DFT results

[r2SCANh] CdP2Se3 (space group P3): theoretical band gap = 2.3 eV
[r2SCAN] BiTcO5 (space group P-1): bulk elastic modulus = 20 GPa